Calculated properties

[PBEsol] hexagonal K3Bi in P63/mmc, at 2 GPa (remark: doubtful: the gap is so narrow that the bands may be inverted): effective mass of electrons = 0.07 m_e